DFT results

According to r2SCAN, dissolved Pd in RuSi [Pm-3m] (rich limits from the elemental reference phases or the onset of spontaneous vacancy formation, neglecting secondary compound phases) (remark: this method missed its lab check; may not be converged with the cell's size; this route is in doubt) has an equilibrium Ea for Ru-vacancy-assisted diffusion from the ground-state site, Ru-rich of 4.49 eV, a Q (V_Si mechanism, equilibrium, Ru-rich, from the most stable site) of 4.04 eV, a Q (V_Ru mechanism, equilibrium, Si-rich, from the most stable site) of 4.22 eV and an equilibrium Ea for Si-vacancy-assisted diffusion from the ground-state site, Si-rich of 4.85 eV.